Relaxed structures from a DFT study of Si on Ga's site at the Ga core of the 30° Shockley partial in GaP (F-43m)

They can include metastable forms and reference structures, such as a clean host or a free molecule. Learned potentials proposed many of the starting structures, and made any amorphous part.

The defect in the dipole's cell (Ga287P288Si, charge +1), relaxed in r2SCAN:
576
Lattice="20.6184 -18.908 0.9328 19.5518 18.908 -0.8187 0 0 15.4207" pbc="T T T"
P 12.014 9.045 -0.344
Ga 27.623 9.819 -0.271
P 16.533 5.897 -0.175
Ga 25.431 6.68 -0.207
P 18.738 9.034 -0.157
P 25.409 9.032 -0.201
Ga 14.259 9.824 -0.224
Ga 20.964 9.817 -0.152
P 14.285 12.192 -0.198
P 21.079 2.743 -0.063
Ga 16.599 3.541 -0.111
Ga 23.296 3.532 -0.09
P 23.221 5.889 -0.145
Ga 18.763 6.676 -0.144
P 20.968 12.176 -0.117
Ga 16.527 12.97 -0.126
Ga 23.188 12.96 -0.144
P 23.211 15.319 -0.071
Ga 21.182 0.385 0.045
P 16.591 15.333 -0.043
Ga 18.833 16.133 -0.017
P 12.473 -0.443 0.141
Ga 14.628 0.397 0.053
Ga 25.827 -2.752 0.228
Ga 12.495 -2.809 0.278
P 28.168 -6.672 0.388
P 30.424 -3.451 0.387
Ga 10.317 -6.061 0.452
Ga 30.408 -5.841 0.48
P 10.347 -3.746 0.458
P 8.073 -6.747 0.576
Ga 5.863 -2.792 0.69
Ga 32.686 -2.7 0.827
P 5.907 -0.414 0.824
Ga 3.758 0.423 0.93
P 39.642 -0.406 1.061
Ga 37.44 0.397 1.118
P 32.861 -0.34 1.232
P 4.058 2.772 1.156
Ga 6.328 3.541 1.22
P 6.384 5.904 1.319
Ga 33.173 3.62 1.459
P 33.204 5.96 1.47
Ga 8.639 6.661 1.5
P 9.215 -0.604 1.617
P 10.986 2.696 1.625
Ga 28.749 6.713 1.596
P 28.75 9.057 1.643
Ga 10.894 9.858 1.558
P 30.916 2.911 1.669
Ga 13.214 3.53 1.732
P 13.161 5.892 1.658
P 26.551 5.912 1.719
Ga 15.399 6.678 1.738
P 15.384 9.041 1.716
Ga 24.295 9.815 1.735
P 17.726 2.747 1.84
P 24.426 2.748 1.847
Ga 19.949 3.531 1.849
Ga 26.624 3.56 1.752
P 19.883 5.889 1.791
Ga 22.103 6.674 1.781
P 22.077 9.031 1.773
Ga 17.62 9.822 1.768
P 17.636 12.184 1.803
P 24.294 12.17 1.766
Ga 19.866 12.97 1.821
P 28.886 -0.398 1.872
Ga 24.54 0.388 1.934
P 19.917 15.331 1.903
Ga 22.144 16.13 1.885
P 15.651 -0.4 2.034
P 22.329 -0.401 1.974
Ga 11.306 0.373 1.995
Ga 17.862 0.392 1.991
P 18.011 -16.142 2.12
Ga 20.236 -15.342 2.089
P 20.237 -3.542 2.108
Ga 15.779 -2.759 2.133
Ga 22.461 -2.759 2.11
P 20.297 -12.982 2.164
Ga 15.875 -12.176 2.22
Ga 22.53 -12.196 2.175
P 15.868 -9.824 2.244
P 22.551 -9.834 2.203
Ga 24.787 -9.053 2.246
Ga 18.092 -9.041 2.203
P 18.069 -6.684 2.187
P 24.779 -6.689 2.22
Ga 20.294 -5.9 2.172
P 13.573 -3.563 2.223
P 26.974 -3.536 2.198
Ga 29.206 -2.723 2.24
Ga 30.931 0.613 2.248
Ga 13.614 -5.922 2.263
Ga 27.015 -5.901 2.29
Ga 9.191 -2.892 2.309
P 29.279 -9.866 2.392
Ga 11.42 -9.076 2.369
P 11.405 -6.729 2.4
P 31.533 -6.667 2.442
Ga 6.957 -5.963 2.512
P 6.975 -3.612 2.563
Ga 7.214 0.389 2.631
Ga 33.784 -5.909 2.651
P 33.836 -3.541 2.734
Ga 36.105 -2.778 2.826
P 2.731 -0.408 2.862
Ga 0.534 0.404 2.919
P 36.338 -0.417 3.029
Ga 34.149 0.36 3.126
P 7.499 2.708 3.135
P 34.257 2.754 3.325
Ga 32.116 6.706 3.423
Ga 9.779 3.444 3.478
P 9.774 5.834 3.459
P 29.857 5.94 3.54
P 12.015 9.043 3.512
Si 29.885 3.684 3.551
Ga 12.012 6.663 3.561
Ga 14.256 9.829 3.632
Ga 27.628 9.833 3.577
P 14.351 2.742 3.702
P 27.792 2.79 3.685
Ga 16.589 3.53 3.748
P 16.527 5.89 3.681
P 23.225 5.893 3.707
Ga 18.759 6.674 3.712
Ga 25.435 6.69 3.654
P 18.739 9.034 3.698
P 25.413 9.043 3.653
Ga 20.966 9.82 3.704
P 14.277 12.198 3.658
P 20.978 12.182 3.737
Ga 16.52 12.971 3.733
Ga 23.202 12.97 3.71
Ga 27.83 0.356 3.828
P 21.079 2.744 3.785
Ga 23.29 3.535 3.759
P 16.574 15.333 3.823
P 23.256 15.334 3.781
Ga 18.813 16.131 3.843
P 19.006 -0.402 3.91
P 25.621 -0.385 3.903
Ga 14.475 0.391 3.931
Ga 21.212 0.387 3.89
P 21.331 -16.137 4.012
Ga 23.571 -15.34 4.023
Ga 19.115 -2.76 4.026
P 12.232 -0.419 4.039
Ga 16.916 -15.342 4.064
P 16.966 -12.979 4.133
P 23.641 -12.98 4.106
Ga 19.191 -12.19 4.1
P 19.202 -9.829 4.128
Ga 21.432 -9.045 4.126
P 21.416 -6.683 4.108
Ga 16.953 -5.909 4.116
Ga 23.649 -5.903 4.133
P 16.901 -3.551 4.057
P 23.596 -3.54 4.06
Ga 12.441 -2.772 4.137
Ga 25.828 -2.748 4.094
Ga 25.884 -12.201 4.17
P 25.916 -9.833 4.187
Ga 14.756 -9.06 4.184
P 14.735 -6.704 4.175
P 28.172 -6.668 4.243
P 30.441 -3.445 4.24
P 12.534 -9.861 4.267
Ga 28.161 -9.048 4.293
Ga 10.261 -5.903 4.315
Ga 30.414 -5.838 4.334
P 10.223 -3.513 4.327
P 8.063 -6.724 4.427
Ga 5.935 -2.791 4.538
P 6.186 -0.424 4.634
Ga 32.727 -2.731 4.669
Ga 31.001 0.614 4.716
Ga 3.94 0.396 4.752
P 39.578 -0.407 4.933
Ga 37.379 0.399 5.004
P 4.088 2.759 5.002
P 33.054 -0.398 5.076
Ga 6.346 3.53 5.06
P 6.394 5.897 5.163
Ga 33.199 3.625 5.257
P 33.213 5.964 5.339
Ga 8.644 6.661 5.348
P 30.959 2.904 5.37
Ga 10.894 9.86 5.413
P 10.943 2.672 5.505
P 13.149 5.875 5.518
Ga 28.742 6.72 5.507
P 28.747 9.062 5.483
Ga 13.194 3.507 5.597
Ga 26.617 3.562 5.627
P 19.884 5.889 5.645
P 26.545 5.912 5.578
Ga 15.391 6.669 5.593
Ga 22.104 6.673 5.636
P 15.381 9.034 5.569
P 22.075 9.029 5.628
Ga 17.618 9.817 5.622
Ga 24.293 9.81 5.593
P 24.288 12.164 5.626
P 29.073 -0.339 5.739
P 17.731 2.747 5.691
P 24.416 2.748 5.683
Ga 19.953 3.531 5.701
P 17.637 12.179 5.655
Ga 19.868 12.969 5.672
P 19.923 15.331 5.747
Ga 22.15 16.136 5.725
P 15.673 -0.406 5.829
P 22.306 -0.404 5.842
Ga 17.877 0.392 5.811
Ga 24.507 0.387 5.819
Ga 20.224 -15.34 5.949
P 17.995 -16.14 5.982
P 20.292 -12.979 6.021
Ga 22.525 -12.189 6.032
P 18.067 -6.683 6.048
Ga 20.292 -5.901 6.03
P 13.576 -3.569 6.043
P 20.233 -3.543 5.968
Ga 15.781 -2.763 5.972
Ga 22.456 -2.761 5.969
Ga 11.176 0.364 6.044
Ga 15.881 -12.172 6.076
P 15.87 -9.82 6.105
P 22.552 -9.827 6.058
Ga 18.093 -9.039 6.061
Ga 24.79 -9.046 6.103
P 24.788 -6.68 6.075
Ga 13.618 -5.926 6.103
Ga 27.027 -5.886 6.144
P 27 -3.515 6.052
Ga 29.24 -2.687 6.093
P 29.281 -9.866 6.244
Ga 11.42 -9.08 6.196
P 11.408 -6.734 6.189
P 31.531 -6.666 6.3
Ga 6.95 -5.974 6.379
Ga 9.158 -2.889 6.377
Ga 33.78 -5.908 6.515
P 6.95 -3.628 6.457
P 33.825 -3.541 6.612
Ga 36.087 -2.766 6.694
P 2.763 -0.401 6.652
Ga 0.559 0.404 6.726
Ga 7.082 0.407 6.686
P 36.265 -0.4 6.926
P 7.46 2.736 7.012
P 9.156 -0.598 7.063
Ga 34.057 0.42 7.055
P 34.212 2.788 7.185
Ga 9.756 3.464 7.347
P 9.765 5.846 7.317
Ga 32.095 6.737 7.286
Ga 29.87 3.617 7.389
P 29.877 5.962 7.394
Ga 12.009 6.666 7.417
P 12.014 9.045 7.366
Ga 27.622 9.819 7.431
P 27.706 2.771 7.546
P 16.533 5.897 7.535
Ga 25.43 6.678 7.522
P 25.41 9.031 7.509
Ga 14.259 9.825 7.486
P 14.284 12.192 7.511
Ga 27.876 0.414 7.629
P 14.374 2.742 7.555
P 21.078 2.743 7.639
Ga 16.599 3.541 7.599
Ga 23.295 3.532 7.614
P 23.22 5.889 7.564
Ga 18.763 6.676 7.566
P 18.738 9.035 7.554
Ga 20.964 9.817 7.56
P 20.967 12.176 7.594
Ga 16.527 12.971 7.584
Ga 23.187 12.96 7.567
P 23.211 15.319 7.639
P 25.666 -0.395 7.731
P 16.59 15.332 7.668
Ga 18.832 16.134 7.693
P 18.968 -0.398 7.772
Ga 14.628 0.397 7.762
Ga 21.182 0.385 7.754
P 21.337 -16.138 7.858
Ga 16.892 -15.341 7.922
Ga 23.578 -15.344 7.867
P 16.886 -3.542 7.914
P 23.598 -3.543 7.913
Ga 19.104 -2.756 7.882
Ga 25.828 -2.751 7.942
P 12.473 -0.443 7.851
P 16.961 -12.979 7.992
P 23.643 -12.983 7.953
Ga 19.186 -12.192 7.958
Ga 25.889 -12.211 8.018
P 19.203 -9.831 7.983
P 25.917 -9.84 8.04
Ga 14.753 -9.043 8.042
Ga 21.432 -9.047 7.983
P 14.725 -6.687 8.033
P 21.417 -6.686 7.963
Ga 16.945 -5.9 7.973
Ga 23.649 -5.904 7.987
Ga 12.494 -2.809 7.987
P 12.529 -9.819 8.125
Ga 28.159 -9.053 8.147
P 28.169 -6.672 8.099
P 30.428 -3.452 8.102
Ga 10.317 -6.061 8.161
Ga 30.408 -5.841 8.192
P 10.347 -3.747 8.166
P 8.073 -6.747 8.277
Ga 5.863 -2.792 8.399
Ga 32.695 -2.705 8.538
P 5.906 -0.414 8.535
Ga 3.757 0.423 8.64
P 39.639 -0.405 8.771
Ga 37.436 0.396 8.83
P 32.867 -0.357 8.943
P 4.056 2.772 8.867
Ga 6.327 3.541 8.931
P 6.384 5.903 9.03
Ga 33.162 3.609 9.154
P 33.202 5.956 9.19
Ga 8.639 6.66 9.21
P 9.215 -0.604 9.326
P 10.987 2.696 9.335
P 30.952 2.884 9.307
Ga 28.753 6.735 9.332
P 28.745 9.077 9.343
Ga 10.893 9.857 9.269
Ga 13.215 3.53 9.443
P 13.162 5.892 9.368
P 26.557 5.903 9.434
Ga 15.4 6.679 9.448
P 15.384 9.041 9.427
Ga 24.298 9.814 9.447
P 17.728 2.748 9.549
P 24.405 2.745 9.548
Ga 26.607 3.543 9.492
P 19.883 5.889 9.501
Ga 22.104 6.673 9.493
P 22.078 9.03 9.482
Ga 17.62 9.822 9.479
P 17.635 12.184 9.514
P 24.295 12.169 9.475
Ga 19.866 12.97 9.532
P 28.889 -0.395 9.596
Ga 24.532 0.386 9.648
Ga 19.952 3.531 9.557
P 19.916 15.332 9.614
Ga 22.143 16.13 9.595
P 15.652 -0.399 9.743
P 22.323 -0.404 9.682
Ga 11.306 0.373 9.704
Ga 17.863 0.393 9.7
P 17.998 -16.141 9.828
Ga 20.226 -15.343 9.798
P 20.234 -3.543 9.817
Ga 15.78 -2.757 9.843
Ga 22.458 -2.762 9.82
P 20.294 -12.983 9.875
Ga 15.867 -12.177 9.933
Ga 22.527 -12.198 9.885
P 22.549 -9.836 9.913
Ga 18.092 -9.041 9.913
P 18.068 -6.684 9.897
P 24.778 -6.692 9.93
Ga 20.293 -5.902 9.882
P 13.574 -3.56 9.932
P 26.973 -3.539 9.91
P 15.87 -9.823 9.956
Ga 24.786 -9.055 9.956
Ga 13.614 -5.918 9.974
Ga 27.014 -5.902 10
Ga 9.191 -2.892 10.018
Ga 29.204 -2.717 9.951
Ga 30.94 0.627 9.951
P 29.279 -9.867 10.102
Ga 11.42 -9.07 10.084
P 11.406 -6.723 10.11
P 31.533 -6.669 10.154
Ga 6.958 -5.965 10.22
P 6.976 -3.613 10.272
Ga 7.214 0.388 10.342
Ga 33.785 -5.913 10.362
P 33.838 -3.55 10.447
Ga 36.103 -2.778 10.538
P 2.729 -0.408 10.573
Ga 0.531 0.403 10.63
P 36.336 -0.418 10.74
Ga 34.145 0.361 10.839
P 7.498 2.708 10.845
P 34.242 2.754 11.038
Ga 32.097 6.728 11.135
Ga 9.779 3.444 11.188
P 9.774 5.834 11.169
P 12.014 9.042 11.223
Ga 29.881 3.692 11.261
P 29.861 6.016 11.25
Ga 12.012 6.662 11.271
Ga 14.256 9.828 11.343
Ga 27.63 9.838 11.288
P 14.353 2.742 11.413
P 27.726 2.753 11.404
P 16.528 5.89 11.391
P 23.227 5.891 11.418
Ga 18.76 6.673 11.422
Ga 25.44 6.686 11.365
P 18.74 9.033 11.408
P 25.416 9.042 11.363
Ga 20.968 9.819 11.415
P 14.276 12.197 11.371
P 20.98 12.181 11.447
Ga 16.519 12.971 11.444
Ga 23.204 12.97 11.42
Ga 27.796 0.368 11.535
P 21.075 2.744 11.495
Ga 16.592 3.53 11.458
Ga 23.286 3.533 11.47
P 16.573 15.333 11.534
P 23.257 15.334 11.491
P 19.004 -0.401 11.62
P 25.603 -0.409 11.613
Ga 14.476 0.393 11.642
Ga 21.21 0.387 11.601
Ga 18.812 16.131 11.554
P 21.323 -16.137 11.721
Ga 23.566 -15.342 11.733
Ga 19.116 -2.758 11.736
P 12.233 -0.417 11.75
Ga 16.899 -15.346 11.777
P 16.962 -12.982 11.844
P 23.639 -12.981 11.816
Ga 19.185 -12.193 11.81
P 19.2 -9.832 11.838
Ga 21.429 -9.049 11.837
P 21.411 -6.689 11.819
Ga 16.956 -5.904 11.827
Ga 23.643 -5.911 11.843
P 23.587 -3.551 11.77
P 16.903 -3.547 11.767
Ga 12.442 -2.77 11.848
Ga 25.815 -2.76 11.803
Ga 25.883 -12.202 11.88
P 25.915 -9.835 11.898
Ga 14.762 -9.046 11.895
P 14.74 -6.694 11.885
P 30.44 -3.448 11.949
P 12.548 -9.841 11.978
Ga 28.159 -9.049 12.003
P 28.171 -6.67 11.953
Ga 10.261 -5.9 12.026
Ga 30.412 -5.838 12.044
P 10.223 -3.51 12.038
P 8.063 -6.719 12.137
Ga 5.937 -2.794 12.248
P 6.186 -0.426 12.344
Ga 32.73 -2.736 12.379
Ga 31.007 0.625 12.435
Ga 3.939 0.395 12.462
P 39.576 -0.407 12.645
Ga 37.376 0.399 12.714
P 4.087 2.758 12.71
P 33.055 -0.413 12.784
Ga 6.346 3.53 12.77
P 6.394 5.897 12.873
Ga 33.182 3.615 12.987
P 33.21 5.96 13.041
Ga 8.643 6.66 13.058
Ga 10.894 9.859 13.123
P 10.944 2.672 13.215
P 30.987 2.869 13.153
P 13.15 5.875 13.228
Ga 28.748 6.742 13.191
P 28.743 9.081 13.204
Ga 13.195 3.507 13.308
Ga 26.599 3.547 13.312
P 26.553 5.907 13.286
Ga 15.392 6.669 13.303
Ga 22.106 6.671 13.344
P 15.381 9.034 13.28
P 22.078 9.028 13.338
Ga 17.619 9.816 13.332
Ga 24.296 9.81 13.301
P 24.289 12.164 13.337
P 29.063 -0.345 13.434
P 17.733 2.748 13.404
P 24.399 2.746 13.404
Ga 19.956 3.531 13.415
P 19.885 5.889 13.356
P 17.638 12.179 13.365
Ga 19.869 12.969 13.382
Ga 22.151 16.135 13.435
P 15.674 -0.404 13.541
Ga 17.878 0.392 13.523
Ga 24.501 0.385 13.524
P 19.924 15.331 13.457
P 22.301 -0.407 13.553
P 17.986 -16.14 13.695
Ga 20.217 -15.341 13.66
P 20.29 -12.98 13.731
Ga 22.523 -12.191 13.742
Ga 20.291 -5.903 13.741
P 20.231 -3.545 13.679
Ga 15.782 -2.761 13.683
Ga 22.453 -2.764 13.679
Ga 15.873 -12.174 13.785
P 15.871 -9.82 13.815
P 22.55 -9.829 13.768
Ga 18.093 -9.04 13.771
Ga 24.788 -9.048 13.813
P 18.067 -6.683 13.758
P 24.785 -6.683 13.785
Ga 13.619 -5.922 13.813
P 13.577 -3.565 13.754
P 26.994 -3.522 13.76
Ga 29.231 -2.684 13.796
Ga 11.176 0.364 13.755
Ga 11.42 -9.074 13.902
P 11.409 -6.728 13.901
Ga 27.024 -5.89 13.853
P 29.28 -9.867 13.955
P 31.53 -6.667 14.01
Ga 6.952 -5.976 14.093
Ga 9.158 -2.889 14.088
Ga 33.779 -5.908 14.228
P 6.952 -3.629 14.169
P 33.823 -3.541 14.327
Ga 36.085 -2.766 14.405
P 2.763 -0.402 14.362
Ga 0.56 0.404 14.435
Ga 7.082 0.407 14.396
P 36.263 -0.4 14.639
P 7.461 2.736 14.722
P 9.156 -0.598 14.774
Ga 34.055 0.422 14.755
P 34.216 2.788 14.912
P 9.765 5.847 15.027
Ga 32.094 6.738 14.98
Ga 9.756 3.464 15.057
Ga 29.871 3.615 15.095
P 29.877 5.961 15.089
Ga 12.009 6.666 15.127
P 27.706 2.77 15.242
Ga 27.873 0.414 15.32
P 14.375 2.742 15.266
P 25.664 -0.396 15.437
P 18.968 -0.398 15.485
P 21.338 -16.138 15.566
Ga 16.895 -15.341 15.645
Ga 23.579 -15.344 15.576
P 16.887 -3.542 15.625
P 23.597 -3.544 15.623
Ga 19.104 -2.756 15.593
P 16.962 -12.979 15.7
P 23.644 -12.983 15.663
Ga 19.187 -12.192 15.668
Ga 25.889 -12.211 15.728
P 19.203 -9.831 15.694
Ga 14.753 -9.043 15.749
Ga 21.432 -9.047 15.694
P 14.725 -6.688 15.743
P 21.417 -6.686 15.674
Ga 16.945 -5.9 15.683
Ga 23.649 -5.905 15.697
P 12.529 -9.82 15.831
P 25.917 -9.84 15.751
Ga 28.159 -9.053 15.857
